First-principles data

At the PBEsol0 level, triclinic Hf₄As₂O₄BrCl (space group #1) (remark: doubtful: it includes the strain energy of another functional's geometry) shows a mixing energy relative to Hf₂AsO₂Cl and Hf₂AsO₂Br in the P21 structure of 1.273 meV/atom.